Task: estimate the r2SCAN meta-GGA result for Nb solute in molybdenum (Im$\bar{3}$m, cubic) (remark: this method missed its lab check on differences between solutes).
Answer: equilibrium activation energy of diffusion by vacancies, from its most stable site 4.49 eV

Q: What does RPBE on r²SCAN geometries give for Al solute in copper (Fm$\bar{3}$m, cubic) (remark: the same calculation in r2SCAN missed its lab check on differences between solutes)?
A: The equilibrium activation energy of diffusion by vacancies, from its most stable site is 1.57 eV.